Within mBEEF, Cs2RuF2I2Br2 (Fmmm) is found to have a maximum atom-resolved spin moment of 1.664 Bohr magnetons. K2PbSnGeSe4 (Cm) was studied in B3PW91 (remark: doubtful: it includes the strain energy of another functional's geometry), where its ΔE_mix vs. C2/m K2PbSn2Se4 and C2/m K2PbGe2Se4 equals -4.881 meV atom⁻¹. Within OFR2, a Pb(Zr) center (next to 6 N) in HfZr3CN3 (P4mm) (substitution level 1/12) is found to have a density of states N(E) averaged over approximately EF ± 0.4 eV of 0.278 states/eV per atom. Mg2Zr2Zn (I4/mmm) was studied in PET-OMat-S (machine-learned potential), where its incompressibility equals 64 GPa. A neutral S vacancy (site 2 of 6) in NbW3S6Te2 (Cm) (24-atom cell) was studied in rVV10, where its density of states N(E) averaged over approximately EF ± 0.4 eV equals 0.375 states/eV per atom. Within DFT-LDA, a (001) film of NiCuTe (thickness ≈ 12 Å, indices referred to the ordered cell, Ag substituted for the outermost Cu) is found to have a calculated energy band gap of 0.00 eV. Ca2Ni3As4 (P4mm) was studied in HSE06 hybrid DFT, where its density of states N(E) averaged over approximately EF ± 0.4 eV equals 0.376 states/eV per atom. The (110) facet of Mg4Sn3 (Immm) (7.9-Å-thick slab) was studied in vdW-DF2 (remark: doubtful: it includes the strain energy of another functional's geometry), where its E_surf equals 0.25 J/m².